First-principles data

According to PET-MAD (a learned potential), a (10-15) grain boundary in Ru with C for its roomy atom has a segregation energy per defect of 0.988 eV and an excess volume of 0.634 Å.

According to PET-MAD (a learned potential), the Ru (101̄5) grain boundary (structure 2) with S at interstitial site 1 has a segregation energy per defect of -1.13 eV, a boundary energy of 1.15 J/m² and an excess volume of 0.548 Å.

At the r2SCAN (our DFT code, relaxing) level, a Σ19(331) grain boundary in Cu with substitutional Si at the tight site shows a segregation energy per defect of 0.175 eV, a boundary energy of 1.12 J/m², an excess volume of 1.15 Å and a specific resistance of 0.489 fΩ m².

According to LDA (Quantum ESPRESSO, on a learned potential's structure), a Σ5 (210) CSL boundary in Ir with Cl-for-Ir substitution at the large-volume site has a segregation energy per defect of -1.90 eV.

At the r²SCAN level, the Ru (101̄2) GB with V_Ru (loose site) shows a segregation energy per defect of -0.393 eV, an excess volume of 0.901 Å and a specific resistance of 0.8319 fΩ m².

According to PET-MAD (a learned potential), the Mo Σ5(210) GB with C inserted into cavity 3 has a segregation energy per defect of -2.17 eV and an excess volume of 0.414 Å.

According to r2SCAN (our DFT code, on a learned potential's structure, coarse mesh), the Cu Σ13(510) GB (structure 2) with one S interstitial at site 2 has a segregation energy per defect of -1.06 eV and a boundary energy of 0.576 J/m².

At the PET-MAD (a learned potential) level, the Σ19(116) GB of W with Si_i (site 2) + S_W (loose site) shows a segregation energy per defect of -2.03 eV and an excess volume of 1.07 Å.

According to PET-MAD (a learned potential, grain ang: 18, relaxed ang: 13), the Rh Σ11(113) GB with B and H co-segregated to interstitial sites 1 and 2 respectively has a segregation energy per defect of -0.404 eV, a boundary energy of -0.653 J/m² and an excess volume of 0.681 Å.

According to PET-MAD (a learned potential), a (10-13) grain boundary in Ru with C in hole 1 and O in hole 2 has a segregation energy per defect of -0.7 eV, a boundary energy of -0.384 J/m² and an excess volume of 0.659 Å.

At the PET-MAD (a learned potential) level, the O-doped W Σ7(123) grain boundary (interstitial site 2) shows a segregation energy per defect of -3.47 eV and an excess volume of 0.459 Å.

At the PET-MAD (a learned potential, grain ang: 16, relaxed ang: 11) level, the Ir Σ11(113) grain boundary with H at interstitial sites 1 and 2, O substituted at the loose site and Si substituted at the tight site (2-fold supercell) shows a segregation energy per defect of -0.463 eV, a boundary energy of -0.749 J/m² and an excess volume of 1.55 Å.